Calculated properties

With PET-OMAD-S (machine-learned potential), we obtain for SrYAg2 [P4/mmm] (remark: without LO-TO splitting) a top zone-centre optical mode of 141 1/cm.
Calculations on ordered Sn₀.₂Si₀.₈ [Imma, #74] with DFT (PBEsol) (remark: without LO-TO splitting) yield a top zone-centre optical mode of 481 1/cm.